## SnPbCa₄ (P4/mmm, tetragonal)
DFT (r2SCAN) results
mean Bader basin volume (Ca): 18.1 Å³
mean Bader basin volume (Pb): 72.5 Å³
mean Bader basin volume (Sn): 71.7 Å³

## Ba₂CsBr₅ (P2₁/c, monoclinic)
r2SCAN+rVV10 shifted to the HSE06 gap results
refractive index at 589 nm (nearly perpendicular to the ab plane): 1.83
refractive index at 589 nm (along b): 1.83
refractive index at 589 nm (at 9° from a): 1.84